Q: What does DFT (r2SCAN) give for monoclinic Cd2HgSeTe2 (Cm)?
A: The energy of formation is -0.49 eV/atom.

Q: What does r2SCAN+rVV10 give for orthorhombic Co4Ru2NiPdCu6 (Amm2) (remark: doubtful: it includes the strain energy of another functional's geometry)?
A: The energy of formation is 0.15 eV/atom.

Task: estimate the DFT (PBEsol) result for tetragonal RuIr5Ga4 (P4/mmm).
Answer: energy of formation -0.27 eV/atom

Q: What does DFT (LDA) give for rhombohedral Zr3TiTe8 (R-3m) (remark: doubtful: it includes the strain energy of another functional's geometry)?
A: The energy of formation is -0.82 eV/atom.

Task: estimate the DFT (r2SCAN) result for orthorhombic Ir4Pb3Ge (Pmm2).
Answer: energy of formation 0.10 eV/atom

Task: estimate the hybrid DFT (HSE06) result for cubic Ca3PBr3 (Pm-3m).
Answer: energy of formation -1.96 eV/atom

Task: estimate the MS0 result for monoclinic MgY2HfO6 (P21/c) (remark: doubtful: it includes the strain energy of another functional's geometry).
Answer: energy of formation -3.62 eV/atom

Q: What does MACE-MPA-0+D3(BJ) (machine-learned potential) give for triclinic MgZn2CdSSeTe2 (P1)?
A: The energy of formation is -0.66 eV/atom.